First-principles data

With AFQMC on cohesion (with the RPA's size correction), we obtain for Ca5SiSb2 [R-3m] a cohesive energy from auxiliary-field quantum Monte Carlo of 3.29 eV/atom and a relative correlation contribution to the cohesive energy of 38 %. Calculations on BiTh3Se4I [Pm] with HSEsol yield an E_f of -1.64 eV/atom. With r2SCAN+U, we obtain for FeAlF6 [R-3] a maximum local magnetic moment of 4.13 Bohr magnetons, a net magnetization of 0.00 T and a lowest energy among non-FM spin configurations, referenced to FM of -2 meV per magnetic atom. With PBE, we obtain for CsNbN2 [Fd-3m] a net magnetic moment μ of 0.00 Bohr magnetons per atom. With r2SCAN+U, we obtain for Sr2FeInO5 [Ima2] a volume of 14.8 Å³ per atom. Calculations on Fe7TiO12 [R3m] with r2SCAN+U yield an E_f of -1.88 eV/atom. With r2SCAN+rVV10, we obtain for zavaritskite (BiOF) [P4/nmm] a bulk modulus B of 108 GPa. With r2SCAN+rVV10, we obtain for Gd3O2Cl5 [P21/m] a D_calc of 5.75 g/cm³, an energy above the convex hull of competing phases of 26 meV/atom and a crystal binding energy relative to isolated atoms of 5.64 eV/atom.